Computed values

CoNi₆Sn in #187
functional: DFT-r2SCAN
shortest Ni–Ni distance: 2.40 angstrom
d_NN(Co–Ni): 2.53 angstrom
d_NN(Ni–Sn): 2.55 angstrom

LiCeAgSe3 in P21/m
functional: DFT-r2SCAN
d_NN(Li–Se): 2.55 angstrom
d_NN(Ag–Se): 2.66 angstrom
d_NN(Ce–Se): 2.83 angstrom

LaWGe3 in P63/mmc
functional: DFT-r2SCAN
shortest Ge–Ge distance: 2.55 angstrom
d_NN(W–Ge): 2.60 angstrom
d_NN(La–Ge): 3.17 angstrom

MnRhSi in #62
functional: DFT-r2SCAN
d_NN(Rh–Si): 2.35 angstrom
d_NN(Mn–Si): 2.65 angstrom